precursor complex in the gas-phase ligand metathesis of W(CH₃)₃Br₂ with Al(CH₃)₃ giving W(CH₃)₄Br and Al(CH₃)₂Br, spin doublet by ωB97X-D3(BJ) -> W–Br separation for the bond that undergoes scission in the reaction 2.50 Å, W-Br Mayer bond order (bond broken by the reaction) 0.86, Al–C separation for the bond that undergoes scission in the reaction 1.97 Å, Al-C Mayer bond order (bond broken by the reaction) 1.02, W–C separation for the bond created by the reaction 3.87 Å, MBO(W–C) for the bond formed during the reaction 0.04
WBr₃Cl₂ + HCl → WBr₂Cl₃ + HBr TS (protolysis, gas phase), on the doublet potential energy surface by ωB97X-D3(BJ) -> length of the W-Br bond being cleaved 2.69 Å, W–Br Mayer BO (bond being broken) 0.56, length of the H-Cl bond being cleaved 1.64 Å, H–Cl Mayer BO (bond being broken) 0.38, bond-forming W···Cl distance 2.50 Å, Mayer bond order of the forming W-Cl bond 0.64